## Cr₂MgK₄F₁₁ (space group Pmma, orthorhombic)
r2SCAN+U results
V/N: 14.8 Å³ per atom